First-principles data

compound; space group; case; functional; remark; result; experimental value
MnPtZn₂; P4/mmm, no. 123; under 2.5 GPa; r²SCAN; -; net magnetic moment μ 0.97 μ_B/atom; -
GaSc₂N₃; Imm2, no. 44; -; PBEsol; -; volume 13.3 A^3/atom; -
VW₂; I4/mmm, no. 139; -; r²SCAN; -; "density of electronic states g(E) within roughly 0.2 eV on either side of the Fermi level 0.448 states/eV per atom; Fermi velocity averaged over the Fermi surface 6.801 10⁵ m/s"; -
CaC₂; I4/mmm, no. 139; +4.5% biaxial strain in (001), no Poisson relaxation; AM05; -; "mh* (harmonic average over directions) 2.107 mₑ; energy difference ΔE with respect to the unstrained lattice 20.19 meV per atom; average of the two in-plane principal stresses (tension taken as positive) 4.267 GPa"; -
Lu₂Mn₂O₇; Fd3̄m, no. 227; under 4 GPa; r²SCAN; -; calculated band gap 1.82 eV; -
ZnO; R3m, no. 160; -1% biaxial strain parallel to (101̄0); PBEsol; -; "mh* (harmonic average over directions) 0.397 mₑ; energy difference ΔE with respect to the unstrained lattice 1.483 meV per atom; average of the two in-plane principal stresses (tension taken as positive) -1.849 GPa"; unstrained ZnO (wurtzite, P63mc): hole mass = 0.59 m_e (single value)
Ba₂CoB₂O₆; R3̄m, no. 166; +3.6% biaxial strain parallel to (0001); PBEsol; -; "spin polarization near the Fermi level -99.97 %; largest local spin magnetic moment μ_spin 2.582 μB; energy difference ΔE with respect to the unstrained lattice 27.04 meV per atom; average of the two in-plane principal stresses (tension taken as positive) 9.855 GPa"; -
Sr₂UZnO₆; Fm3̄m, no. 225; -; PBEsol; -; "calculated density 6.898 g/cm³; ⟨dNN⟩ 2.220 angstrom; unit-cell edge length a 8.210 angstrom; average nearest-neighbor distance at the 6-coordinate Zn site 2.048 angstrom"; -
RbTl₃I₄; Cmmm, no. 65; -; HSE06; -; formation energy per atom -1.03 eV atom⁻¹; -
PbAs2O6; P-31m; -; rMS-RPBEl; doubtful: it includes the strain energy of another functional's geometry; formation energy per atom -1.11 eV atom⁻¹; -
Sr₃Cu₂Zn₂As₄; P3̄m1, no. 164; -; PBEsol; -; formation energy per atom -0.74 eV atom⁻¹; -
Sn₄Se₃Te; -; free-standing 2D crystal, in-plane εxx = εyy = +1.5%; HSE12s; -; E_vac − E_CBM 3.30 eV; -
Li2TiF6; P42/mnm; +0.8% biaxial strain in the (100) plane; HSE12; -; calculated band gap 7.34 eV; -
ZrPt₄S₄Se₆; P3m1, no. 156; -; GFN1-xTB (tight binding); -; density of electronic states g(E) within roughly 0.4 eV on either side of the Fermi level 0.343 states/eV per atom; -
Mg₃PbZn₂S₆; P1, no. 1; fixed Mg₃HgZn₂S₆ cell; r²SCAN; -; conduction-band effective mass 0.58 mₑ; -
montroydite (HgO); -; uniaxial ε_[100] = +1.5%, ε⊥ = 0; PBEsol+D3(BJ); doubtful: it relaxed to a cell whose proportions differ from the given one's by over 8%; lowest zone-center optical phonon frequency (negative if imaginary) 43.86 cm^-1; -